DFT results

La7Ir3 (P63mc) by r²SCAN => mean La Bader volume 28.2 Å3, mean Ir Bader volume 32.6 Å3
DyAuAl (Pnma, No. 62) by r²SCAN (remark: 4f levels left out) => calculated band gap with SOC 0.00 eV
CaPdCd$_{2}$ (Pnma, No. 62) by r²SCAN => reflectivity at 450 nm 49 %, reflectivity at 550 nm 63 %, reflectivity at 633 nm 69 %, reflectivity at 650 nm 69 %
Ti2TaPtN (P4/mmm) by r²SCAN => reflectivity at 450 nm 52 %, reflectivity at 550 nm 52 %, reflectivity at 633 nm 54 %, reflectivity at 650 nm 53 %